Simulation summary

Nb1 Ta5 W6 (space group Immm, orthorhombic), (0 0 1) surface, t_film = 20.4 Å
functional: PET-MAD-S 1.6 (machine-learned potential)
E_surf: 3.0 J m-2

Hg1 Pb5 Te6 (space group C2/m, monoclinic), (0 1 0) surface, t_film = 13.5 Å
functional: DFT-PBEsol
ionization potential: 4.6 eV

Ge1 V7 (space group I4/mmm, tetragonal), (1 0 0) surface, t_film = 8.4 Å
functional: hybrid DFT (HSE06)
WF: 4.6 eV

Cu2 O4 Y1 (space group I4_1/a, tetragonal), Zr atom occupying an Y lattice site, 1/4 substitution
functional: SevenNet-0 (machine-learned potential)
energy of substitution: -0.1 eV

scheelite LuVO4, Pb atom occupying a vanadium lattice site, 1/4 substitution
functional: r2SCAN+rVV10
total spin moment m_s of the cell: 1 Bohr magnetons
maximum site-projected spin moment: 0.185 Bohr magnetons

Co4 Sb12 Sn1 (space group Im-3, cubic), Zn atom occupying a Co lattice site, 1/8 substitution
functional: r2SCAN+rVV10
density of electronic states g(E) within roughly 0.4 eV on either side of the Fermi level: 0.372 states/eV per atom

S4 Sc3 (space group P-1, triclinic), P atom occupying a S lattice site (4-fold site), 1/16 substitution
functional: DFT-PBEsol
density of electronic states g(E) within roughly 0.4 eV on either side of the Fermi level: 0.253 states/eV per atom

Rb2TlInI4 (space group P2/m), Br substituting for I (next to 2 In, 3 Rb and 1 Tl), 1 in 16
functional: r2SCAN+rVV10
remark: doubtful: it includes the strain energy of another functional's geometry
energy of substitution: -0.3 eV

hexagonal LaH3O3, (0001) surface, t_film = 3.8 Å
functional: DFT-PBEsol
ionization potential: 6.0 eV

Fe4 Ru1 Zr5 (space group P4/mmm, tetragonal), (1 0 1) surface, t_film = 6.2 Å
functional: DFT (r2SCAN)
E_surf: 2.2 J m-2

In3 Ir2 Mg3 Pd1, (10-10)-cut slab, thickness ≈ 13 Å, indices referred to the ordered cell, Ga substituted for the outermost In
functional: DFT (r2SCAN)
density of electronic states g(E) within roughly 0.2 eV on either side of the Fermi level: 0.364 states/eV per atom

Mn1 Sb1 Te1 (space group P2_1/c, monoclinic), (0 0 1) surface, t_film = 11.8 Å
functional: DFT (r2SCAN)
density of electronic states g(E) within roughly 0.2 eV on either side of the Fermi level: 0.617 states/eV per atom
DOS spin polarization near E_F: -21.07 %
maximum site-projected spin moment: 3.455 Bohr magnetons

Fe1 Pd5, (010)-cut slab, with a thickness of about 11 Å
functional: DFT (r2SCAN)
density of electronic states g(E) within roughly 0.2 eV on either side of the Fermi level: 0.756 states/eV per atom
DOS spin polarization near E_F: -47.91 %
maximum site-projected spin moment: 3.620 Bohr magnetons

Co2 Ga1 Hf1 (space group P6_3/mmc, hexagonal), neutral Ga interstitial, 32-atom simulation cell
functional: DFT (r2SCAN)
remark: doubtful: the cells may be in different spin or electronic states, so their differences needn't come from the stated change
density of electronic states g(E) within roughly 0.4 eV on either side of the Fermi level: 0.573 states/eV per atom
total spin moment m_s of the cell: 9.548 Bohr magnetons

As1 K1 Rb2 (space group P6_3/mmc, hexagonal), neutral H interstitial, 32-atom simulation cell
functional: DFT-PBEsol
density of electronic states g(E) within roughly 0.4 eV on either side of the Fermi level: 1.058 states/eV per atom

Ag1 Au1 Sb2 Te2 (space group Cm, monoclinic)
functional: DFT-PBEsol
density of electronic states g(E) within roughly 0.4 eV on either side of the Fermi level: 0.333 states/eV per atom
G_H: 16.88 GPa
isotropic Young's modulus in the Voigt–Reuss–Hill (VRH) scheme: 44.81 GPa
ΔH_mix relative to AgSbTe (C2/m) and AuSbTe (C2/m): 5.946 meV/atom
ν_VRH: 0.328
polycrystalline P-wave velocity: 2.793 km s⁻¹